[r2SCAN, of the electrons alone, at long wavelengths] BiAsO3 in #14: Δn = 0.098, refractive index (RI) = 2.248
[r2SCAN+rVV10] CaSnN2 in #141: incompressibility = 142 GPa
[r²SCAN] Cs2Rb2Se in #166: cell volume per atom = 66.9 Å^3/atom
[r²SCAN] CsTlZrTe2Se in #14: incompressibility = 15 GPa
[Slack's formula on r2SCAN's elastic constants] chalcopyrite BeGeP2: κ_lat at 300 K from Slack's equation = 30.4 W/(m·K)
[Boltzmann equation in PET-MAD, on a structure that the potential relaxed and DFT didn't] Ba9Pb3Cu6Sn6Sb2S32 in #146, temperature: 300: average κL at 300 K (MLIP, BTE) = 0.46 W/(m·K), lattice thermal conductivity (LTC) along the highest-LTC direction, MLFF-based BTE, 300 K = 0.47 W/(m·K), MLIP-BTE phonon thermal conductivity at 300 K, minimised over all directions = 0.45 W/(m·K), κL anisotropy (max/min) at 300 K from the phonon BTE with an ML potential = 1.05, average isotopically pure lattice thermal conductivity at 300 K (BTE, machine-learning potential) = 0.46 W/(m·K), average phonon linewidth-to-frequency ratio at 300 K from the Boltzmann transport equation with a machine-learned interatomic potential = 5.16 %
[r2SCAN+U] CuMoO4 in P21/c: enthalpy of formation = -1.50 eV atom⁻¹; vs experimental value: CuMoO4 (P-1): formation enthalpy = -225 kcal/mol (298 K)
[r2SCAN+rVV10] Au2Bi3 in P63/mmc, (11-20) surface: γ_surf = 0.61 J m-2
[HSE06, on the structure from r2SCAN+D4, of the electrons alone, at long wavelengths] antimony phosphide in #36: optical birefringence from the HSE06 hybrid functional = 0.607, HSE06 refractive index = 3.988
[r²SCAN] Ag2CuTaTe4 in #111: D_calc = 6.51 g/cm3, decomposition energy ΔEd (compound minus competing phases) = -6 meV/atom, atomisation energy per atom = 3.63 eV atom⁻¹
[r²SCAN] ScZrNb3C3N2 in #160: cell volume per atom = 11.4 Å^3/atom
[r2SCAN+DMFT at 600 K with no U on the anions] LiMnCrO4 in #91, double counting: following, bands: r2scan, kelvin: 600, wavelength: 633: calculated paramagnetic bandgap Eg in the dynamical mean-field theory optics calculation = 1.9 eV, DMFT-calculated reflectivity R at λ = 633 nm = 19 %, α_DMFT(λ = 633 nm) = 0.8 per μm, optical absorption edge of the insulator at α = 5 μm⁻¹ from dynamical mean-field theory = 2.3 eV, α_sol (200 nm film, DMFT) = 25 %
[r2SCAN+U] K3Ni2O4 in #63: calculated E_gap = 0.93 eV
[r2SCAN's bands fitted to HSE06's (with spin-orbit coupling)] Hf4Te3Se5 in #6, temperature: 300, bands: hse06, doping: 20: HSE06+SOC band gap of the bands used (negative for band overlap) = 0.15 eV
[r²SCAN] platinum monoxide(101) slab in #131: vacuum work function = 5.56 eV
[r²SCAN] BaLaC4 in I41/amd: photon-energy span of the optically clear window above the lowest-lying plasmon mode = 0.43 eV, hyperbolic bandwidth = 0.10 eV, C* value in CIELAB colour space = 8, lightness L* = 33, a* = 1, b* value = 8
[r²SCAN] PdAuH in #160: α²F-weighted log-average phonon energy from r2SCAN = 18.7 meV, λ⟨ω²⟩ (r2SCAN) = 1201 meV²
[r2SCAN, from the Fermi surface] PtGaO2 in #194: average plasma frequency = 4.55 eV
[r2SCAN+rVV10] C40 tantalum disilicide(11-20) slab in #180: γ_surf = 2.56 J m-2
[Boltzmann equation in the hybrid HSE06] HfMo3O8 in #156, temperature: 300: directionally averaged HSE06 κL at 300 K = 14.2 W/(m·K), lattice thermal conductivity along the least conductive direction at 300 K (BTE, HSE06) = 11.18 W/(m·K), highest-to-lowest directional ratio of lattice thermal conductivity κl at 300 K obtained by solving the BTE with HSE06 = 1.41, average phonon linewidth-to-frequency ratio at 300 K from the Boltzmann transport equation with HSE06 = 0.89 %, κC/(κP + κC) at 300 K (phonon BTE, HSE06) = 1.93 %
[r2SCAN, at 300 K with vibrations] lanthanum gallium garnet in #230: r2SCAN volume at 300 K including vibrational effects = 12.82 Å^3/atom
[r²SCAN] zinc silicate in #31: calculated E_gap = 3.39 eV; vs experimental value: Zn2SiO4 (willemite, R-3): band gap = 5.4 eV
[r²SCAN] MnFe3Ga(010) slab in #11: γ_surf = 1.91 J m-2
[HSE] HgCdO2 in #166: calculated smallest valence-to-conduction band separation at the same k-point = 2.02 eV, calculated band gap in the presence of spin-orbit coupling = 2.03 eV, D_calc = 8.61 g/cm3, decomposition energy ΔEd (compound minus competing phases) = -26 meV/atom